DFT results

Crystal & Symmetry & Functional & ρ$_{calc}$ [g/cc] & Atomisation energy per atom [eV atom⁻¹] & DOS(E$_F$) [per eV per atom] \\
\hline
Ni7Sb2As6 & P-3m1 & r2SCAN & 7.86 & 3.91 & 0.497 \\